{"formula": "parallel-stacked bilayer InSe halfway between the AbbA BccB and AbbA CaaC stackings", "case": "compressive normal stress of 2 GPa across the layers, letters run bottom to top, capital letters denote anions", "xc": "HSE06-D3(BJ) on r2SCAN+rVV10 geometries", "remark": "not checked against measurements; sensitive to the layer spacing, which this method didn't relax", "energy (enthalpy) relative to AbbA BccB stacking [meV per unit cell]": 52.23}